First-principles data

[r²SCAN+U] K3NpF8 in I4/mmm: magnetisation = 0.11 T
[r²SCAN] AgCuPtMg3Y3 in P-6, no. 174: absorption of a small sphere in water (400 to 700 nm) = 25 μm²/μm³, absorption of a small sphere in water (700 to 1350 nm) = 5.3 μm²/μm³
[HSE06] LiAg2CaBr6 in P-1: calculated least direct gap = 0.49 eV
[r²SCAN] AgAu5Ge in P4/mmm: electrons per atom (filled shells, Ag 4d) = 9.9, band centre from the Fermi level (filled shells, Ag 4d) = -4.45 eV, electrons per atom (filled shells, Au 5d) = 9.7, band centre from the Fermi level (filled shells, Au 5d) = -4.54 eV, electrons per atom (filled shells, Ge 4s) = 1.6, band centre from the Fermi level (filled shells, Ge 4s) = -9.23 eV
[r²SCAN] Zr2PdGa3 in Cm: mean Bader charge (Zr) = 1.45 e, mean Bader charge (Pd) = -1.25 e, mean Bader charge (Ga) = -0.55 e
[r²SCAN] Y3TbS6 in P2_1/m, no. 11: electron mass (along b) = 0.43 m_e, electron mass (normal to the ab plane) = 0.95 m_e, electron mass (along a) = 2.0 m_e
[r²SCAN] V5Se4S4 in C2/m, no. 12: site moments (S) = -0.09 μB
[r²SCAN] AlPdCoSc in F-43m, no. 216: electrons per atom (filled shells, Sc 3d) = 1.9, band centre from the Fermi level (filled shells, Sc 3d) = -2.41 eV, electrons per atom (filled shells, Co 3d) = 7.9, band centre from the Fermi level (filled shells, Co 3d) = -2.02 eV, electrons per atom (filled shells, Pd 4d) = 9.2, band centre from the Fermi level (filled shells, Pd 4d) = -4.00 eV